First-principles data

gas-phase abstraction Cu(CH3COCHCOCH3)2 + O → Cu(CH3C(O)CHC(CH2)O)(CH3COCHCOCH3) + OH, acac: acetylacetonate by r²SCAN-D4//ωB97X-D3(BJ) (remark: the same calculation in ωB97M-V missed its lab check on transition metals' reaction enthalpies) → enthalpy change of the reaction at 298 K -62.5 kJ/mol
gas-phase protolysis Ru(acac)3 + HCl → Ru(acac)2Cl + Hacac, Hacac: acetylacetone (enol), acac: acetylacetonate by PBE0-D3(BJ)//ωB97X-D3(BJ) (remark: the same calculation in ωB97M-V missed its lab check on transition metals' reaction enthalpies) → enthalpy change of the reaction at 298 K 65.8 kJ/mol
the gas-phase reaction MoH2Cp2 + Si(NH2)4 → MoH(NHSi(NH2)3)Cp2 + H2, second reactant: a molecular model of an amino group; surface modeled: silicon nitride by PBE0-D3(BJ)//ωB97X-D3(BJ) (remark: not checked against measurements) → enthalpy change of the reaction at 298 K 60.4 kJ/mol
gas-phase protolysis Rh(EtCp)(CO)2 + CH3OH → Rh(CH3O)(CO)2 + EtCpH, EtCpH: 1-ethylcyclopentadiene by PW6B95-D3(BJ)//ωB97X-D3(BJ) (remark: the same calculation in ωB97M-V missed its lab check on transition metals' reaction enthalpies) → enthalpy change of the reaction at 298 K 179.7 kJ/mol
gas-phase ligand exchange Al(CH3)2Cl + Si(CH3)3(N(CH3)2) → Al(N(CH3)2)(CH3)2 + SiCl(CH3)3 by ωB97M-V//ωB97X-D3(BJ) (remark: not checked against measurements) → enthalpy change of the reaction at 298 K 18.5 kJ/mol, Gibbs free energy of reaction at 100 °C and 1 bar 25.0 kJ/mol, Gibbs free energy of reaction at 200 °C and 1 bar 26.3 kJ/mol, Gibbs free energy of reaction at 300 °C and 1 bar 27.6 kJ/mol, Gibbs free energy of reaction at 400 °C and 1 bar 28.7 kJ/mol
bimolecular gas-phase exchange SiHCl(CH3)2 + SiH4 → SiH2ClCH3 + SiH3CH3 by PBE0-D3(BJ)//ωB97X-D3(BJ) (remark: not checked against measurements) → enthalpy change of the reaction at 298 K 11.5 kJ/mol
reaction of Nb(OH)2Cl3 with H2O to form Nb(OH)3Cl2 and HCl in the gas phase by CCSD(T)//ωB97X-D3(BJ) (remark: the same calculation in ωB97M-V missed its lab check on transition metals' reaction enthalpies) → enthalpy change of the reaction at 298 K 4.2 kJ/mol
ligand swap between (COD)PtH(CH3) and AlH3 in the gas phase, forming (COD)PtH2 + AlH2(CH3), cod: 1,5-cyclooctadiene by PBE0-D3(BJ)//ωB97X-D3(BJ) (remark: not checked against measurements) → enthalpy change of the reaction at 298 K -45.1 kJ/mol